According to r2SCAN, Rh [Fm-3m] has a reflectance at 450 nm of 77 %, a reflectance at 550 nm of 82 %, a reflectance at 633 nm of 84 % and a reflectance at 650 nm of 83 %.